DFT results

We ran optB88-vdW on TaSiAs (P4/nmm, tetragonal) and found that its D(E) averaged from about 0.4 eV below to about 0.4 eV above EF is 0.245 states/eV per atom.